Crystal; Symmetry; Case; Method; Remark; Result
polar orthorhombic (space group No. 29) Hf0.5Zr0.5O2 with Ge on 3.12% of cation sites and uncompensated V_O on 1.56% of the O sublattice; -; stress-free, one quasi-random Zr16Hf15GeO63 cell, single domain, axis 1 the long one and 3 along the polarization as counted from fluorite; r2SCAN; not checked against measurements; "piezoelectric coefficient e33 -1.44 C/m2; piezoelectric coefficient e31 -1.84 C/m2; piezoelectric coefficient e32 -1.69 C/m2; piezoelectric coefficient e15 -0.41 C/m2; piezoelectric coefficient e24 0.66 C/m2"
aqueous-phase oxidation by peroxyacetic acid of the Si-Si bond in silicon modeled as a SiH(SiH3)F-SiH3 cluster; -; 3 further explicit waters, etchant at 1 mol/L, multistep oxidation; r2SCAN-D4/SMD//B3LYP-D4; this method missed its lab check; "relative Gibbs energy of the pre-reactive complex (25 °C, separated reactants as zero) 21.5 kJ mol⁻¹; ΔG(separated reactants → TS1) for Si-O formation with 2 H transfers at 25 °C 30.1 kJ mol⁻¹; ΔG(INT) vs. separated reactants (adduct, 25 °C) 32.6 kJ mol⁻¹; ΔG‡ of TS2 measured from the separated reactants at 25 °C (Si–O formation with Si–Si and O–O scission and 2 H transfers) 30.4 kJ mol⁻¹; free energy of the product complex with respect to the isolated reactants at 25 °C -491.8 kJ mol⁻¹"
amorphous InGaZnO4 of low density (5.53 g/cm³); -; "O atom (bonded to 3 In and 1 Zn; 3.42 Å from the defect) at an O vacancy (charge 0; the missing O was bonded to 1 In, 1 Ga and 1 Zn; nearest metals Zn at 2.2 Å, In at 2.2 Å, Ga at 2.6 Å, Zn at 3.2 Å and Zn at 3.3 Å)"; r2SCAN; "not checked against measurements; a learned potential made the glass; it may ionize in a larger cell; with the core hole its sign may differ"; "initial-state O 1s core-level binding energy shift relative to the O average in the defect-free film -0.67 eV; O 1s binding energy shift in the initial-state approximation, relative to the same atom without the defect -0.40 eV"
free-standing (011) slab of polar orthorhombic (Pca21) HfO2 with 8 cation layers; -; polar axis c, with 1 × (O replaced by NH) on each face per 37 Å² cell; one-shot HSE06 on r2SCAN+rVV10 orbitals and geometries; "not checked against measurements; it may have no barrier to the lower form; sensitive to the arrangement of H; only metastable; the k-mesh can miss a band edge"; "ionisation energy E_I on the P+ side 5.62 eV; IE of the P⁻ face 6.90 eV; depth of the conduction band minimum below the vacuum level of the positive polar face 1.26 eV; electron affinity of the negative polar surface 2.55 eV; calculated energy gap (counting any surface states) 4.36 eV"
a-InGaZnO (In:Ga:Zn = 3:1:1); -; "In atom (bonded to 5 O; 3.63 Å from the defect) at interstitial H (charge -1; as a hydroxyl; nearest metals In at 2.7 Å, In at 2.7 Å, In at 2.9 Å, In at 3.0 Å and Ga at 3.0 Å)"; r2SCAN; "such values missed their lab check, which had only other elements; a learned potential made the glass; metals trap two of the electrons, and in HSE06 such forms are almost never as stable as charge +1"; "¹¹⁵In NQCC (C_Q) -226 MHz; quadrupolar asymmetry 0.25"
silicon; Fd-3m; periodically ordered alloy containing 1 As_Si per 16 Si lattice sites, neutral Si15As cell of symmetry F-43m, in shear on (111) along [11-2], other stresses relaxed; r2SCAN; -; "relative volume change at 1.4% shear strain 0.0 %; relative volume change at 3.5% shear strain 0.0 %; relative volume change at 7% shear strain -0.1 %; relative volume change at 10.5% shear strain -0.3 %; relative volume change at 14% shear strain -0.6 %; relative volume change at 17.5% shear strain -1.0 %"
amorphous Al2O3 with 7.2×10¹⁴ OH/cm²; -; "reaction [C2H5O]* + Hf(NMe2)4 → NMe2* + [C2H5O]Hf(NMe2)3 (Hf(NMe2)4 = tetrakis(dimethylamido)hafnium) at a full inhibitor layer of ethanol (bound by EtOH + OH* → C2H5O* + H2O; 5.4 per nm²), 1.11 nm² cell, gas at 10 Pa"; transition-state theory on optB88-vdW//r2SCAN+rVV10; "not checked against measurements; from a constrained structure, not a true saddle; in the adsorbed product the ligand only bridges to the surface; one patch of a glass that a learned potential made; the products lie above the transition state; the separated products may be too high; the slab has a lower form; with estimated vibrations"; "log10 of the net turnover frequency in s⁻¹ at 150 °C, neglecting competing reactions -8.1; log10 of the net turnover frequency in s⁻¹ at 250 °C, neglecting competing reactions -7.3; log10 of the net turnover frequency in s⁻¹ at 350 °C, neglecting competing reactions -7.0"
α-cristobalite SiO2(101) with 2.4 OSiMe3 and 2.4 OH per nm²; -; "N atom (in a molecule with no bond to the surface; bonded to 2 C; accepting an H bond from O) of intact adsorbed pyridine, coverage 0.61 per nm²"; PBEsol ΔSCF on r2SCAN+rVV10 geometries; "its lab check passed, but had no case like this; one of several forms of this termination"; N 1s BE (vs. E_vac of the adsorbate-free surface, one-point calibration to experiment) 404.55 eV
ScNiGa2; Cmcm; r2SCAN structure, axes a < c < b; LAK + Boltzmann transport with a constant relaxation time; the same calculation in r2SCAN missed its lab check on Hall coefficients for a constant mean free path; "low-field ordinary Hall constant at 295 K for a field applied along the a direction (positive if hole-like) 0.284 ×10⁻¹⁰ m³/C; ordinary low-field Hall coefficient R_H for B ∥ b at 295 K (negative for electrons) 4.86 ×10⁻¹⁰ m³/C; ordinary Hall resistivity per unit field ρ_H/B at 295 K for weak B along c (negative for electron-like conduction) 3.42 ×10⁻¹⁰ m³/C; ordinary R_H at 295 K (low-field limit, directional average, negative if electron-like) 2.85 ×10⁻¹⁰ m³/C"
the gas-phase ion-pair formation e⁻ + Se(CF3)Cl → Se(CF3)⁺ + Cl⁻ + e⁻; -; -; B2GP-PLYP-D3(BJ)//ωB97X-D3(BJ); not checked against measurements; thermochemical threshold E_th(0 K) 8.92 eV
amorphous MoO3 with 4.1 OH/nm² (model of the native oxide on Mo); -; (dimethylamino)trimethylsilane adsorbed, 1.46 nm² cell; transition-state theory on HSE06-D3(BJ)//r2SCAN+rVV10; "not checked against measurements; a lower, reacted state exists; an electron probably moves on adsorption; one patch of a glass that a learned potential made; the adsorbed molecule is an ion"; "Arrhenius E_des for intact molecular desorption at 250 °C 0.58 eV; log10(k_des/s⁻¹) for molecular desorption at 150 °C 10.6; log10(k_des/s⁻¹) for molecular desorption at 250 °C 12.0; log10(k_des/s⁻¹) for molecular desorption at 350 °C 12.9"
antipolar orthorhombic (Pbca) HfO2 with Si on 12.5% of the cation sites; -; stress-free, one quasi-random Hf28Si4O64 cell; r2SCAN+rVV10; -; "effective coordination number of silicon 4.4; mean bond distance of Si to its bonded neighbours 1.721 angstrom; effective coordination number of hafnium 6.7; mean bond distance of Hf to its bonded neighbours 2.126 angstrom; effective coordination number of oxygen 2.9; mean bond distance of O to its bonded neighbours 2.026 angstrom"
gaseous MoOF3; -; name: trifluorooxomolybdenum; PBE0-D3(BJ)//ωB97X-D3(BJ); not checked against measurements; "vertical ionization potential 9.82 eV; adiabatic ionisation energy 9.12 eV; EA_v 1.43 eV; adiabatic electron affinity (EA_a) 2.26 eV; VDE (anion) 3.09 eV"
a-InGaZnO (In:Ga:Zn = 1:3:6); -; "O atom (bonded to 1 Ga and 3 Zn; 3.18 Å from the defect) at an O vacancy (charge +2; the missing O was bonded to 1 Ga and 2 Zn; nearest metals Zn at 1.9 Å, Ga at 2.4 Å, Zn at 2.5 Å, Ga at 2.8 Å and Zn at 3.6 Å)"; HSE06 on r2SCAN geometries; "such values missed their lab check; a learned potential made the glass"; nuclear quadrupole coupling constant C_Q of ¹⁷O -2.94 MHz
carbon; P6_3/mmc; graphitic structure, in tension along [2-1-10], other stresses relaxed; r2SCAN+rVV10; -; "length of the most stretched C–C bond at 22.5% tensile strain 1.661 angstrom; length of the most stretched C–C bond at 25% tensile strain 1.692 angstrom; length of the most stretched C–C bond at 27.5% tensile strain 1.723 angstrom; length of the most stretched C–C bond at 30% tensile strain 1.751 angstrom; length of the most stretched C–C bond at 32.5% tensile strain 1.781 angstrom; length of the most stretched C–C bond at 35% tensile strain 1.809 angstrom"
monoclinic ZrO2; P21/c; Mg on Zr's site, charge -1, spin 1/2, about C1 symmetry, nucleus: O with 1 Mg at 2.18 Å and 2 Zr at 2.20 to 2.25 Å, with the most spin; HSE06; this charge is never the stable one; integrated p spin density inside the atomic PAW sphere 0.693 electrons
isolated system of one neutral cadmium atom and one neutral gold atom; -; lowest electronic state found, spin-unrestricted; scalar-relativistic r2SCAN; -; "difference between the numbers of majority- and minority-spin electrons at 0.4 Å 1; difference between the numbers of majority- and minority-spin electrons at 0.45 Å 1; difference between the numbers of majority- and minority-spin electrons at 0.6 Å 1; difference between the numbers of majority- and minority-spin electrons at 0.7 Å 1; difference between the numbers of majority- and minority-spin electrons at 0.8 Å 1; difference between the numbers of majority- and minority-spin electrons at 0.9 Å 1"
amorphous Ga-Zn-O with Ga:Zn = 2:1; -; O atom (bonded to 3 Ga at 1.86 to 1.91 Å) (the higher in coupling of 2 such), defect-free, quenched sample 2; LAK on r2SCAN geometries; "such values missed their lab check; a learned potential made the glass"; nuclear quadrupole coupling constant C_Q of ¹⁷O 5.27 MHz
zinc-blende GeSi; -; Br_Ge; DD-RSH-CAM; "a charge may not be stable; a lower state may be missing"; "(+2/+1) level relative to the valence band maximum 0.08 eV; (+2/+1) level's depth below the conduction band minimum 0.92 eV"
gas-phase dissociative ionization e⁻ + AsH2(NHtBu) → AsH2 + NHtBu⁺ (rearranged) + 2 e⁻; -; -; ωB97M-V//ωB97X-D3(BJ); not checked against measurements; thermochemical threshold E_th(0 K) 7.41 eV
molybdenum disilicide; I4/mmm; freestanding 0.59 nm thick membrane with (101) surface orientation, made, 6 atomic layers, both faces Si-terminated and cut 0.99 Å above the next Mo layer, with 7.4 F atoms/nm² adsorbed in an ordered layer on the top face, 300 K, current along [1-1-1]; r2SCAN; not checked against measurements; "ballistic conductance per unit width 2.80 G₀/nm; G_ballistic/A 0.366 ×10¹⁵ S/m²; ballistic conductance per area normalized to the bulk value 2.70; conductivity ratio σ/σ_bulk assuming equal, constant relaxation times 1.57; G_bal/G_bal,clean along the same crystal direction 0.605"
amorphous In-Ga-Zn oxide (In:Ga:Zn = 2:1:3); -; "Zn atom (bonded to 4 O; 2.45 Å from the defect) at interstitial H (charge +1; as a hydroxyl; nearest metals Zn at 2.3 Å, In at 2.3 Å, Zn at 2.4 Å, Ga at 2.7 Å and Zn at 3.0 Å)"; LAK on r2SCAN geometries; "such values missed their lab check; a learned potential made the glass"; C_Q (e²qQ/h) of ⁶⁷Zn 28.2 MHz
layer of atomic N on the Ni/Si-terminated NiSi(111) surface; -; axes b < a < c, 5.2 N atoms/nm²; rev-vdW-DF2; "this method missed its lab check on pure metals; the layer reconstructs the surface, and other reconstructions may be lower"; mean adsorption energy per N atom (N taken from gaseous NH3 minus 3/2 H2, negative if exothermic) 0.11 eV
reaction FeBr2(CO)⁺(g) → FeBr2⁺(g) + CO(g); -; -; ωB97M-V//ωB97X-D3(BJ); not checked against measurements; D(0 K) 1.09 eV
gas-phase reaction SnH2F2 → SnH2F + F; -; -; a collision-limit estimate on ωB97M(2)//PBE0-D3(BJ); not checked against measurements; "log10 of an upper bound on the high-pressure rate constant in s⁻¹ at 200 °C -37.3; log10 of an upper bound on the high-pressure rate constant in s⁻¹ at 300 °C -27.8; log10 of an upper bound on the high-pressure rate constant in s⁻¹ at 400 °C -21.1"
isolated system of one neutral potassium atom and one neutral scandium atom; -; lowest electronic state found, head-on collision, by centre-of-mass energy; scalar-relativistic LDA; not checked against measurements; "r_min(E = 1 eV) 2.108 angstrom; r_min(E = 3 eV) 1.865 angstrom; r_min(E = 10 eV) 1.570 angstrom; r_min(E = 30 eV) 1.282 angstrom; r_min(E = 100 eV) 0.955 angstrom; r_min(E = 300 eV) 0.718 angstrom"
β-Si3N4(0001) with 6.0 OH and 6.0 NH per nm², carrying the product of O-H* + Ru(EtCp)2 → O-Ru(EtCp)* + EtCpH; -; reaction Ru(EtCp)* + H2 → RuH(EtCp)* + H* (with that H on an atom that held the fragment), 1.50 nm² cell; rev-vdW-DF2//r2SCAN+rVV10; "not checked against measurements; the slab has a lower form"; "E_TS relative to the separated reactants 0.62 eV; reaction energy to the adsorbed products, relative to the separated reactants 0.02 eV"
W(C6H6)/W(110) adsorption system; -; -; RPBE//rev-vdW-DF2; the same calculation in rev-vdW-DF2 missed its lab check; E_f [reference phases: W(s), CH4(g), H2(g)] 7.12 eV
Ti(CH3C(CH2)CH3)CpCl2 adsorbed on Al-terminated Al3Ti(110); -; -; r2SCAN+rVV10//rev-vdW-DF2; "the same calculation in rev-vdW-DF2 missed its lab check; some starts fell apart, so it may be short-lived"; E_form using solid Ti and CH4, HCl and H2 gases as references 5.33 eV
one sulfur atom incorporated on the cobalt sublattice of CoSi at 0.9 Å below the Co/Si-terminated (100) face; -; S relaxes off the site; RPBE on rescaled rev-vdW-DF2 geometries; "the same calculation in rev-vdW-DF2 missed its lab check on pure metals; the clean slab may be magnetic; metastable, as the impurity lies lower away from the site"; substitution energy E_sub with μ_S = E(H2S) − E(H2) in the gas phase and μ_Co from FM bulk Co 0.62 eV
amorphous In2O3 (a-In2O3); -; "O atom (of a hydroxyl; neighbours In at 2.27 Å (which has 4 O), In at 2.32 Å (5 O), In at 2.34 Å (5 O); H at 0.993 Å; 0.99 Å from the defect) at interstitial H (charge -1; as a hydroxyl; nearest metals In at 2.6 Å, In at 2.7 Å, In at 2.8 Å, In at 2.8 Å and In at 3.1 Å)"; HSE06 on r2SCAN geometries; "such values missed their lab check; a learned potential made the glass; it may ionize in a larger cell; metals trap two of the electrons, and in HSE06 such forms are almost never as stable as charge +1; includes a lasting rearrangement of the glass"; "nuclear quadrupole coupling constant C_Q of ¹⁷O -3.95 MHz; quadrupolar asymmetry 0.63"
SiCl2/ScSi(010) (Sc/Si-terminated, axis convention c < a < b); -; -; r2SCAN+rVV10//rev-vdW-DF2; the same calculation in rev-vdW-DF2 missed its lab check on binding energies; "harmonic Gibbs free energy of adsorption at 10 Pa and 200 °C -2.16 eV; harmonic Gibbs free energy of adsorption at 10 Pa and 300 °C -1.91 eV; harmonic Gibbs free energy of adsorption at 10 Pa and 400 °C -1.66 eV"